Simulation summary

## strontium aluminum hafnium oxide (SrAl2HfO6) (space group R3)
HISS results
theoretical smallest direct gap: 7.423 eV
arithmetic mean of the Voigt and Reuss shear moduli: 106.3 GPa
VRH-averaged elastic modulus E: 266.3 GPa
elastic stiffness coefficient c11: 391.8 GPa
elastic stiffness coefficient c12: 148.3 GPa
elastic stiffness coefficient c13: 72.49 GPa

## W3MoS5Se3 (space group P3m1), +1.6% uniaxial strain along [11-20], other dimensions held
GFN1-xTB (tight binding) results
remark: doubtful: it relaxed to a cell whose proportions differ from the given one's by over 8%
theoretical smallest direct gap: 0.924 eV